First-principles data

formula, symmetry, case, functional, remark, total energy with respect to the R3m configuration with 40% unlike-atom pairs [meV/atom]
BiInSe2, "Pm, no. 6", -, LDA, doubtful: it includes the strain energy of another functional's geometry, 37.52
sodium bismuth disulfide (NaBiS2), "R3m, no. 160", "R3m configuration, 55% heteroatomic pairs", HSE, -, 18.18